Calculated properties

rev-vdW-DF2 gives the band of the symmetric N-H stretch of NH2 bonded to Si (3 modes per cell) at the reacting site before the step N-H* + SiMe3(NMe2) → N-SiMe3* + HNMe2 on Si(100)-(2×1), with one NH2 and one H on each dimer, and every NH2 on the same side of the row (1.2 nm² cell) (remark: not checked against measurements) an infrared intensity (per cell, field normal to the surface) of 7.8 km/mol.
r2SCAN+rVV10 gives the band of the O-H stretch of weakly hydrogen-bonded OH bonded to Si (the lower in wavenumber of 2 such; one mode per cell) at the reacting site after the step O-H* + HfBr4 → O-HfBr3* + HBr on SiO2(101) (α-cristobalite, 4.9 single silanols/nm²) (1.6 nm² cell) (remark: not checked against measurements; the product may have lower forms) an infrared intensity (per cell, field normal to the surface) of 110 km/mol.